Computed values

Calculations on Y$_3$GeS$_2$ (Immm) with r²SCAN yield an electric field gradient V$_{zz}$ at Ge of 1.82 ×10²¹ V/m², a η of the EFG at Ge of 0.64, a size of the Ge NMR quadrupolar coupling C$_Q$ of 8.63 MHz, a highest ν$_{NQR}$(Ge) of 1.39 MHz, an electric field gradient V$_{zz}$ at S of 0.67 ×10²¹ V/m² and a η of the EFG at S of 0.20.

With r²SCAN, we obtain for LaZrFe$_2$Ge$_2$C (Cm) an electric field gradient V$_{zz}$ at La of 1.11 ×10²¹ V/m², a η of the EFG at La of 0.28, a size of the La NMR quadrupolar coupling C$_Q$ of 5.51 MHz, a highest ν$_{NQR}$(La) of 1.17 MHz, an electric field gradient V$_{zz}$ at Zr of -4.45 ×10²¹ V/m² and a η of the EFG at Zr of 0.71.

Calculations on Sr$_2$IrSbN (P4/mmm) with r2SCAN+rVV10 yield an electric field gradient V$_{zz}$ at Sr of 3.04 ×10²¹ V/m², a η of the EFG at Sr of 0.90, a size of the Sr NMR quadrupolar coupling C$_Q$ of 22.4 MHz, a highest ν$_{NQR}$(Sr) of 3.48 MHz, an electric field gradient V$_{zz}$ at Sb of 36.8 ×10²¹ V/m² and a η of the EFG at Sb of 0.00.

With r2SCAN+U, we obtain for TiW(PO4)3 (R3c) an electric field gradient V$_{zz}$ at P of -2.19 ×10²¹ V/m² and a η of the EFG at P of 0.30.